First-principles data

| Crystal | Symmetry | System | Theory | Remark | Result |
|---|---|---|---|---|---|
| HfO₂, polar orthorhombic phase (Pca21) | - | (001)-oriented film, +1% biaxial strain | r2SCAN+rVV10 | - | effective coordination number of Hf 6.8; mean bond length of Hf 2.139 Å; effective coordination number of O 3.4; mean bond length of O 2.138 Å |
| host-network oxygen near the interface of a-In₂O₃ covered by a-HfO₂ | - | 0.6 Å into the amorphous In2O3 from interface 1, total charge +1, reaction: O-H → H on another O, sought towards the channel's middle | DFT-HSE06 | one path at one site in one model; not checked against measurements | forward barrier 0.52 eV; reverse barrier 0.55 eV; reaction energy (final less initial state) -0.04 eV |
| nickel monoaluminide | #221 | tensile axis [111], superimposed isotropic tension held at 2 GPa, remaining stresses relaxed, with the hydrostatically expanded crystal as the stress and strain reference | RPBE | past the first instability in r2SCAN | true tensile stress (at 27.5% tensile strain) 18.5 GPa; true tensile stress (at 30% tensile strain) 18.2 GPa |
| ZrO₂:Ce (Pca2₁, Ce on 18.8% of cation sites) | - | zero pressure, single Zr₂₆Ce₆O₆₄ SQS realization, uniform (no nucleation or domain walls) switching via Pbcm with through-plane O displacement past the cations | HSE06 on r2SCAN+rVV10 geometries | not checked against measurements | switching barrier 153.0 meV per formula unit |
| aqueous species Fe(NH₃)(H₂O)₅³⁺ | - | octahedral structure, 2S + 1 = 6 | ωB97M-V/SMD//B3LYP-D4 with no outer waters | - | Wiberg bond order from Fe to ammonia 0.33; lowest Wiberg bond order from Fe to water 0.23; highest Wiberg bond order from Fe to water 0.26 |
| In-Zn-O in the amorphous phase (In:Zn at. ratio 5:1) | - | O atom (bonded to 3 In; 1.88 Å from the defect) at interstitial H (charge +1; as a hydroxyl; nearest metals In at 2.6 Å, In at 2.7 Å, In at 2.9 Å, In at 3.0 Å and In at 3.2 Å) | DFT-r2SCAN | not checked against measurements; a learned potential made the glass; without the cell's charged background, about 0.2 eV higher per unit of positive charge; with the core hole its sign may differ | initial-state O 1s binding-energy shift (relative to its element's mean in the defect-free film) -0.08 eV; initial-state O 1s binding-energy shift (relative to the same atom without the defect) 0.27 eV |
| one He atom on free-standing pristine monolayer 1T-PtSe2 | - | - | HSE06-D3(BJ) on r2SCAN+rVV10 geometries | r2SCAN+rVV10 missed its lab check on the few such cases measured; bonds of the sheet break open; partly strain, at r2SCAN+rVV10's lattice constant | energy relative to the free gas (at the transition state for passing through) 4.37 eV; barrier to pass through the sheet from its physisorption well 4.39 eV |
| Cl substituting for one Mo atom at a depth of 1.5 Å in Si-terminated Mo₃Si(110) | - | chlorine relaxes away from the ideal site | RPBE on rescaled rev-vdW-DF2 geometries | the same calculation in rev-vdW-DF2 missed its lab check on pure metals; metastable, as the impurity lies lower away from the site | substitution energy (Cl taken from gaseous HCl minus ½ H2, Mo returned to solid Mo) 2.64 eV; segregation energy (from the like site 4.1 Å deep, negative if this site is favored) -2.19 eV |
| amorphous SiBCN containing 8 atomic percent hydrogen (modeled as Si₂₈B₂₄N₅₄C₈H₁₀) | - | reaction B-N + HF → B-F + H-N of one molecule with one B-N bond, at one 1.44 Å bond picked for a low transition state, with the attacked B bonded to 3 N, and the leaving N to 1 H, 1 B and 1 Si at angles of 116° and 118° to the bond | rev-vdW-DF2 on r2SCAN+rVV10 geometries | not checked against measurements; the glass is a bond-switching model; this glass's gap and easiest reactions may be those of defects | energy of the molecule beside the bond before it reacts (relative to the free gas and the empty glass) -0.65 eV |
| the gas-phase dissociative ionization e⁻ + CHF2CF2 → CHF2CF + F⁺ + 2 e⁻ | - | parent molecule: 1,1,2,2-tetrafluoroethyl radical | ωB97M-V//ωB97X-D3(BJ) | not checked against measurements | thermochemical threshold energy at 0 K 22.14 eV |
| Langmuir–Hinshelwood step cyclo[CCHCH(O)CH₂CH₂CH](a) + O(a) → cyclo[CCCH₂CH₂CH(O)CH](a) + OH(a) over Ru(0001) | - | - | harmonic transition-state theory on rev-vdW-DF2 | this method missed its lab check on barriers | log10 of the forward rate constant in s⁻¹ (200 °C, per site at unit coverages) -0.7; log10 of the forward rate constant in s⁻¹ (300 °C, per site at unit coverages) 1.8; log10 of the forward rate constant in s⁻¹ (400 °C, per site at unit coverages) 3.5; log10 of the backward rate constant in s⁻¹ (300 °C, per site at unit coverages) 5.3 |
| layered hexagonal (held flat) Al0.67Sc0.33N with Ga on 8.33% of the cation sites | - | clamped to the wurtzite phase's (0001) plane at -2% biaxial strain, one quasi-random Al28Sc16Ga4N48 cell | HSE06 on r2SCAN+rVV10 geometries | this method missed its lab check | calculated band gap (counting any defect levels) 2.74 eV |
| amorphous InGaZnO4 of low density (4.75 g/cm³) | - | In atom (with a share of the trapped electrons; neighbours O at 2.13, 2.15, 2.19, 2.22 and 2.46 Å; nearest metal Ga at 2.62 Å; 3.14 Å from the defect) at interstitial H (charge -1; as a hydroxyl; nearest metals Ga at 2.4 Å, Zn at 2.5 Å, In at 2.5 Å, Zn at 3.0 Å and In at 3.0 Å) | DFT-r2SCAN | a learned potential made the glass; it may ionize in a larger cell; metals trap two of the electrons, and in HSE06 such forms are almost never as stable as charge +1 | gain of s electrons in the atom's sphere (relative to the same atom without the defect) 0.05 |
| the reaction MoBr2* → MoBr* + Br* on Mo/N-terminated β-Mo2N(001) | - | - | harmonic transition-state theory on RPBE//rev-vdW-DF2 | - | log10 of the forward rate constant in s⁻¹ (200 °C) 7.3; log10 of the forward rate constant in s⁻¹ (300 °C) 8.3; log10 of the forward rate constant in s⁻¹ (400 °C) 8.9; log10 of the backward rate constant in s⁻¹ (300 °C, per site at unit coverages) 7.9 |
| WN | Pm-3m | Ag migration by the interstitial mechanism | DFT-r2SCAN | - | Bader charge of Ag (at the transition state) -0.39 e; magnetic moment of Ag (at the transition state) 0.0 μB; relaxation volume (at the transition state) 20.0 Å³; shortest Ag-W distance (at the transition state) 2.41 Å; shortest Ag-N distance (at the transition state) 2.90 Å |
| gas-phase silylation reaction SiH₂I₂ + Si₂H₆ → SiH₃SiH₂I + SiH₃I | - | - | ωB97X-D3(BJ) | - | Si-I distance (reacting bond in the first reactant) 2.41 Å; Si-I Mayer bond order (reacting bond in the first reactant) 1.18; Hirshfeld charge on the Si in the first reactant 0.24 e; Si-Si distance (reacting bond in the second reactant) 2.33 Å; Si-Si Mayer bond order (reacting bond in the second reactant) 0.95; Hirshfeld charge on the Si at the reaction site in the second reactant 0.2 e |
| Hf₀.₅Zr₀.₅O₂:Ti (Pca2₁, Ti on 9.38% of cation sites) | - | stress-free, Zr₁₅Hf₁₄Ti₃O₆₄ SQS supercell, one configuration | DFT-PBEsol | - | mean static permittivity (at fixed strain) 28.7; static permittivity along the long axis a (at fixed strain) 23.5; static permittivity along b (at fixed strain) 31.4; static permittivity along the polar axis c (at fixed strain) 31.2 |
| amorphous In-Ga oxide (In:Ga = 2:1) | - | O atom (bonded to 2 In and 1 Ga at 1.88 to 2.14 Å), defect-free, quenched sample 1 | DFT-r2SCAN | such values missed their lab check; a learned potential made the glass | quadrupole coupling C_Q of ¹⁷O 5.52 MHz; field-gradient asymmetry η 0.63 |
| Al6Re | Cmcm | Al vacancy, the 8g Al site | RPBE + defect scattering theory | not checked against measurements; only the initial slope, as a whole at.% may add far less; may not be converged with the cell's size | residual resistivity in the dilute limit (averaged over directions) 42.9 μΩ cm per at.% |
| rutile TiO2 with 2 La for Ti and 2 interstitial H in 8 formula units | - | lowest arrangement found, stress-free, space group P1, the ideal rutile cell's axes a ≤ b, single domain at 0 K and fixed strain | DFT-PBEsol | the same calculation in r2SCAN+rVV10 missed its lab check; the rutile cell is probably only metastable; the rutile cell is partly reconstructed; functionals disagree over twofold along one direction; functionals disagree on whether it's polar; the cell is polar, so this may be a frozen ferroelectric's response; undoped rutile TiO2 comes out much too soft | mean static permittivity 34.5; static permittivity along a 31.0; static permittivity along b 36.2; static permittivity along c 36.2 |
| single gas-phase pair of neutral H and Re atoms | - | lowest-energy state found, with respect to the isolated atoms | scalar-relativistic CCSD(T) | not checked against measurements; lacks spin-orbit coupling, which matters here | interaction energy (1 Å apart) 7.525 eV; interaction energy (1.1 Å apart) 3.453 eV; interaction energy (1.2 Å apart) 0.907 eV; interaction energy (1.3 Å apart) -0.637 eV; interaction energy (1.4 Å apart) -1.506 eV |
| amorphous InGaZnO_x (In/Ga/Zn molar ratio 1/4/1) | - | Ga atom (bonded to 4 O at 1.80 to 1.88 Å), pristine, quenched model 2 | LAK on r2SCAN geometries | such values missed their lab check; a learned potential made the glass; the sign means little, as η is near 1 | quadrupole coupling C_Q of ⁷¹Ga 14.2 MHz |
| amorphous Ga2O3 | - | Ga atom (bonded to 4 O; 3.66 Å from the defect) at an O vacancy holding two H (charge 0; as two H on metals; the missing O was bonded to 3 Ga; nearest metals Ga at 1.7 Å, Ga at 1.9 Å, Ga at 2.1 Å, Ga at 2.9 Å and Ga at 3.2 Å) | DFT-r2SCAN | not checked against measurements; a learned potential made the glass; with the core hole its sign may differ | initial-state Ga 1s binding-energy shift (relative to its element's mean in the defect-free film) 0.20 eV; initial-state Ga 1s binding-energy shift (relative to the same atom without the defect) 0.08 eV |
| single gas-phase pair of neutral Ar and Pd atoms | - | lowest-energy state found, with respect to the isolated atoms | scalar-relativistic r2SCAN | not checked against measurements | interaction energy (2 Å apart) 0.644 eV; interaction energy (2.2 Å apart) -0.013 eV; interaction energy (2.4 Å apart) -0.188 eV |